r2SCAN+rVV10 gives monoclinic ordered CaI₀.₅Cl₁.₅ in Cm, monoclinic a CaI₂–CaCl₂ mixing energy (R-3m endmembers as reference) of 15.79 meV per atom.